First-principles data

Crystal & Symmetry & Case & Functional & Remark & Energy relative to the C2 ordering [meV/atom] \\
\hline
Nb$_{4}$AsP$_{3}$ & Cc & Cc ordering, 38% unlike pairs & LDA & - & -5.955 \\
Ga$_{2}$Al$_{2}$NP$_{3}$ & Cm & - & HSE06+D3(BJ) & doubtful: it includes the strain energy of another functional's geometry & 0.318 \\